DFT results

| Formula | Symmetry | Functional | Remark | Result |
|---|---|---|---|---|
| IrYO₄ | P2₁/c, No. 14 | r2SCAN+DMFT at 600 K with no U on the anions | as a metal, which may be false | daylight transmittance of a 10 nm film by DMFT 64.3 %; paramagnet's gap in DMFT's optics 0.0 eV |
| CuNa₂O₂ | Cmc2₁, No. 36 | r2SCAN+DMFT at 600 K with no U on the anions | as a metal, which may be false | daylight transmittance of a 10 nm film by DMFT 59.3 %; reflectance at 633 nm by DMFT 27 %; paramagnet's gap in DMFT's optics 0.0 eV |
| layered perovskite SRO214 | - | r2SCAN+DMFT at 600 K with no U on the anions | - | daylight transmittance of a 10 nm film by DMFT 80.2 %; reflectance at 633 nm by DMFT 13 %; paramagnet's gap in DMFT's optics 0.0 eV |